{"formula": "ThIr2Si2", "sg": "P4/nmm", "case": "+3% biaxial strain in the (001) plane, other dimensions held", "xc": "DFT-r2SCAN", "remark": "without LO-TO splitting", "highest-frequency Γ mode without LO–TO splitting [1/cm]": 400}
{"formula": "Al4B4N7As", "sg": "Pm, No. 6", "xc": "rVV10", "average of the 2 shortest interatomic distances from the As site [Å]": 1.962}
{"formula": "Sr2HfSnO6", "sg": "I4/m", "case": "-3% uniaxial strain along [110], other dimensions held", "xc": "PBE0@PBE", "theoretical smallest direct gap [eV]": 6.651}
{"formula": "SnWO5", "sg": "I4mm, No. 107", "xc": "DFT-PBEsol", "remark": "doubtful", "hole conductivity effective mass (directional harmonic mean) [m0]": 1.558}
{"formula": "cubic SrZrO3", "case": "at 6 GPa", "xc": "rigid-ion Morse (force field)", "wavenumber of the lowest-lying optical phonon at the Brillouin zone centre (negative if imaginary) [1/cm]": 104.2}
{"formula": "ordered Ga0.8Al0.2N", "sg": "I-4m2, No. 119", "case": "+1.5% biaxial strain in the (100) plane", "xc": "DFT-HSE06", "theoretical smallest direct gap [eV]": 2.942, "lab value": "Ga0.8Al0.2N (alloy, P63mc): optical gap 3.88 eV (film, n-type, on sapphire, from transmission cut-off near 320 nm, nominal composition, optical transmission)"}
{"formula": "Ta3VS10", "sg": "Pmm2, No. 25", "case": "at 1 GPa", "xc": "DFT-PBE", "first-shell Ta bond distance (max.) [Å]": 2.655, "volume strain εV [%]": -1.188}
{"formula": "H2CdO2", "sg": "P-3m1, No. 164", "case": "-1.5% uniaxial strain along [0001], other dimensions held", "xc": "r2SCAN+D3(BJ)-ATM", "theoretical smallest direct gap [eV]": 2.701}
{"formula": "PbTiO3", "sg": "Amm2, No. 38", "case": "+1.5% biaxial strain in the (001) plane", "xc": "DFT (LDA)", "theoretical smallest direct gap [eV]": 2.481}
{"formula": "Ga3AlP3As", "sg": "Cm, No. 8", "xc": "DFT-r2SCAN", "remark": "doubtful", "electron effective mass [m0]": 0.15}
{"formula": "Co2Ni2SiGe3", "sg": "Pm, No. 6", "xc": "DFT-PBEsol", "mean atomic volume [Å^3/atom]": 12.6}
{"formula": "In2Ga2AlP5", "sg": "R3m, No. 160", "xc": "GFN1-xTB (tight binding)", "bulk modulus [GPa]": 70}